Simulation summary

| crystal | system | method | remark | result |
|---|---|---|---|---|
| non-crystalline In-Zn oxide of metal composition In:Zn = 2:1 | In atom (bonded to 5 O at 2.04 to 2.17 Å) (the higher in coupling of 2 such), quenched, defect-free, sample ID 6 | r2SCAN | such values missed their lab check, which had only other elements; a learned potential made the glass | indium-115 quadrupolar coupling C_Q 118 MHz; EFG tensor asymmetry 0.40 |
| amorphous In-Ga oxide (In:Ga = 2:1) | In atom (bonded to 6 O at 2.09 to 2.39 Å), defect-free, quenched sample 7 | r2SCAN | such values missed their lab check, which had only other elements; a learned potential made the glass | indium-115 quadrupolar coupling C_Q 92 MHz; EFG tensor asymmetry 0.68 |
| non-crystalline In-Ga oxide of metal composition In:Ga = 3:1 | In atom (bonded to 6 O; 3.75 Å from the defect) at an O vacancy holding one H (charge +1; as H on metal; the missing O was bonded to 4 In; nearest metals In at 2.0 Å, In at 2.2 Å, In at 2.4 Å, In at 2.6 Å and In at 3.3 Å) | r2SCAN | such values missed their lab check, which had only other elements; a learned potential made the glass | indium-115 quadrupolar coupling C_Q 180 MHz; EFG tensor asymmetry 0.57 |
| amorphous In-Zn oxide (In:Zn = 5:1) | In atom (bonded to 7 O; 3.93 Å from the defect) at interstitial H (charge -1; as H on metal; nearest metals In at 1.9 Å, In at 1.9 Å, In at 3.1 Å, In at 3.3 Å and Zn at 3.4 Å) | LAK on r2SCAN geometries | such values missed their lab check, which had only other elements; a learned potential made the glass; usually not the lowest form at this charge | indium-115 quadrupolar coupling C_Q -283 MHz |